Simulation summary

r2SCAN on HSE06 geometries predicts that the complex formed by a gallium dopant on a zirconium site and a germanium dopant on a zirconium site in baddeleyite (ZrO2) (charge 0, spin 1/2, about C1 symmetry, nucleus: Zr with 7 O at 2.07 to 2.24 Å, 3.89 Å from the atom with the most spin) (remark: a lower, rearranged state exists; the isotropic part lacks core polarization; in a test radical the isotropic part was over 25% off the all-electron value) has an axial hyperfine parameter b of ⁹¹Zr (defined by A∥ = a + 2b) of -1.20 MHz.